Within DFT-r2SCAN, Al1 Cr1 Ga1 (P4$_{2}$/mmc, No. 131) is found to have an average volume per atom of 17.2 Å³/atom. Within DFT-r2SCAN, Co4 Ge1 Mn3 (I4/mmm, No. 139) is found to have an average volume per atom of 11.5 Å³/atom. Cu2 Ru1 Y3 (P4/mmm, No. 123) was studied in DFT-r2SCAN, where its average volume per atom equals 20.4 Å³/atom. Within DFT-r2SCAN, Ti3Zn2Ga (Cmmm) is found to have an average volume per atom of 15.5 Å³/atom. Ac2 S6 Tl1 U1 (R3, No. 146) was studied in r²SCAN+rVV10, where its average volume per atom equals 30.1 Å³/atom. Within DFT-r2SCAN, CoNi (C2/m) is found to have an average volume per atom of 10.6 Å³/atom. Within DFT-r2SCAN, Bi3 Sc10 Sn3 (P$\bar{6}$2m, No. 189) is found to have an average volume per atom of 23.9 Å³/atom. Bi5 V1 Zr10 (I422, No. 97) was studied in DFT-r2SCAN, where its average volume per atom equals 23.0 Å³/atom. Within r²SCAN+rVV10, Mg1 Te8 Ti4 (R$\bar{3}$m, No. 166) is found to have an average volume per atom of 27.6 Å³/atom. As2 Co1 Ni1 Pd2 (Ibam, No. 72) was studied in DFT-r2SCAN, where its average volume per atom equals 13.9 Å³/atom. Br1 Cl1 V1 (P3m1, No. 156) was studied in r²SCAN+U+rVV10, where its average volume per atom equals 23.5 Å³/atom. C$_{13}$H$_{15}$F$_{3}$N$_{2}$OS (P2$_{1}$, No. 4) was studied in r²SCAN+rVV10, where its average volume per atom equals 10.2 Å³/atom.